First-principles data

Crystal  System  Method  Remark  Δ_rE for separately adsorbed species [eV]
the reaction SiN(C(CH3)(NCH3))(CH3)* → Me-amd* + Si* on Ru(10-15)  Me-amd: N,N'-dimethylacetamidinate  optB88-vdW//rev-vdW-DF2  not checked against measurements  -0.45
reaction Mo((CH3)3CN)2(N(CH3)2)* → Mo((CH3)3CN)2* + N(CH3)2* on Mo(110)  -  RPBE//rev-vdW-DF2  this method puts whole depositions too far uphill; a ligand is bound by another atom than usual  -0.91